With Stillinger-Weber (force field), we obtain for orthorhombic CdZn3Te2Se2 [Amm2, No. 38] a bulk modulus of 64 GPa.
Calculations on orthorhombic YZrIr2Al [F222, No. 22] with mBEEF yield a calculated band gap of 0.00 eV.
Calculations on monoclinic CoAl7 [P2/m, No. 10] with r²SCAN yield a resistivity at 300 K of 12.5 μΩ cm.
Calculations on α-Mg2C3 (biaxial ε∥ = -1.2%, (001) plane) with r²SCAN (remark: without LO-TO splitting) yield a highest zone-center phonon of 1769 cm-1.
Calculations on BaSr3Pd [Pm-3m] with WC yield a density of states within about 0.2 eV of the Fermi level of 0.567 states/eV per atom.
Calculations on trigonal CaMg2PAs [P3m1, No. 156] with PET-OMat-S (machine-learned potential) yield an elastic constant C44 of 40.58 GPa, a Poisson's ratio (Hill average) of 0.208, a longitudinal speed of sound in a polycrystal of 6.002 km/s, a transverse speed of sound in a polycrystal of 3.643 km/s and an elastic Debye temperature of 422.9 K.
Calculations on trigonal SrAg2S2 [P-3m1, No. 164] with r²SCAN yield a volume of 22.3 Å³/atom.
With GGA-PBEsol, we obtain for tetragonal HfCu2Zn [P4/mmm, No. 123] (in the HfIr2Zn lattice) a resistivity times mean free path, ρλ (along c) of 5.650 10⁻¹⁶ Ω m².
Calculations on trigonal WMoSi2C4 [P3m1, No. 156] (uniaxial strain ∥ [0001]: -1%) with HISS yield a calculated band gap of 0.00 eV.
Calculations on tetragonal BeGaAlSe4 [I-4, No. 82] (biaxial ε∥ = +0.8%, (001) plane) with HSE06 yield a strain normal to the (001) plane of -0.736 %.
Calculations on orthorhombic TiTaWMo [Cmm2, No. 35] with PBEsol+DMFT yield a largest lasting moment of a d shell in the paramagnet of 0.208 μB, a largest instantaneous moment of a d shell of 1.749 μB and a mass enhancement of the quasiparticles of 1.104.
Calculations on cubic ZrRuFeSi [F-43m, No. 216] with RPA@r2SCAN yield a formation energy of -0.54 eV/atom.
Calculations on monoclinic Cu2B2S3Se [C2, No. 5] (biaxial ε∥ = -1%, (001) plane) with r²SCAN yield a volume of 14.5 Å³/atom.
Calculations on Pt4Ni6LiAu [I4/mmm] (on the lattice of Pt4Pd6LiAu) with GGA-PBEsol yield a lowest optical phonon at the zone centre (negative if imaginary) of 46.01 cm⁻¹.
Calculations on trigonal Pd4Se7S [P3m1, No. 156] with r2SCAN+rVV10 yield a density of states within about 0.4 eV of the Fermi level of 0.365 states/eV per atom.
With GGA-PBEsol, we obtain for cubic Y3InO [Pm-3m, No. 221] (in the Y3AlO lattice) a density of states within about 0.2 eV of the Fermi level of 0.520 states/eV per atom, a Drude plasma energy (mean over directions) of 3.991 eV and a resistivity times mean free path, ρλ (mean over directions) of 15.44 10⁻¹⁶ Ω m².